Calculated properties

crystal, symmetry, theory, result
CeMgPdSi2, I-4m2, r²SCAN, nearest neighbours (Si–Si) 2.36 Å; nearest neighbours (Mg–Si) 2.59 Å; nearest neighbours (Pd–Si) 2.59 Å; nearest neighbours (Ce–Si) 3.16 Å
C11H12N2O, "P21, monoclinic", r2SCAN+rVV10 shifted to the HSE06 gap, refractive index at 589 nm (along b) 1.62; refractive index at 589 nm (along a) 1.83; refractive index at 589 nm (perpendicular to the ab plane) 1.90